Cs2H2Te [C2/c], ε_biax = +1% in the (010) plane by PBEsol => average electron effective mass 0.54 mₑ
thortveitite-type Mg2As2O7 [C2/m], +1% uniaxial strain along [010] by r²SCAN => average electron effective mass 0.42 mₑ
SnS2 [Fd-3m], +2.4% shear deformation between [001] and [110] by r²SCAN => average electron effective mass 0.42 mₑ
Mg2Zn5Se2Te5 [R3m] by r²SCAN => average electron effective mass 0.18 mₑ
ScAg3As2O8 [C2/m], under biaxial strain of +2.4% in the (100) plane, other dimensions fixed by MS2 => average electron effective mass 0.37 mₑ
Y4Sc3GaO12 [P-1] by r²SCAN (remark: doubtful) => average electron effective mass 1.86 mₑ
Ga2STe2 [Imm2] by r²SCAN => average electron effective mass 0.31 mₑ
Cs2ScI5 [P4/mmm], +1.5% [001] uniaxial strain, lateral dimensions fixed by PBEsol (remark: doubtful) => average electron effective mass 2.37 mₑ
Sc2CuAgO4 [C2/m] by WC => average electron effective mass 0.63 mₑ
BaAl2PbO6 [R-3] by LDA => average electron effective mass 0.48 mₑ
C6BrI2N3O6 [C2] by rVV10 (remark: doubtful) => average electron effective mass 4.84 mₑ
LaVS4 [I41/a] by optPBE-vdW => average electron effective mass 1.76 mₑ
Kr [Fm-3m] by LDA => average electron effective mass 0.51 mₑ; vs lab value: Kr (solid, Fm-3m): electron mass 0.5 m_e (from Wannier series of methyl iodide impurity, impurity absorption spectra)
YAB (YAl3B4O12), pressurized to 12 GPa by r²SCAN => average electron effective mass 2.20 mₑ
Li2GeBr4 [I4/mmm] by LDA => average electron effective mass 0.17 mₑ
C3H9IPb [P21/m] by r2SCAN+D3(BJ) (remark: doubtful) => average electron effective mass 0.69 mₑ
Li2BeSnSe4 [I-4], pressurized to 0.5 GPa by HSE06 => average electron effective mass 0.34 mₑ
Cu2MgCl4 [Aem2], at 1 GPa by GFN1-xTB (tight binding) => average electron effective mass 0.72 mₑ
gamma-Si3N4 by GFN1-xTB (tight binding) => average electron effective mass 1.06 mₑ; vs lab value: Si3N4 (amorphous): electron mass 0.5 m_e (film, approximate value)
SnSi6C7 [Imm2] by PBEsol => average electron effective mass 0.29 mₑ
CaSn2Te3 [P-3m1], ε_biax = -1% in the (0001) plane by PBEsol => average electron effective mass 0.15 mₑ
CaPdCl6 [R-3m] by HLE17 (remark: doubtful) => average electron effective mass 0.37 mₑ
ordered KSnAs0.5Sb0.25P0.25 [Cm] by r²SCAN => average electron effective mass 0.13 mₑ
GeS2 [P21/c] by rev-vdW-DF2 => average electron effective mass 0.66 mₑ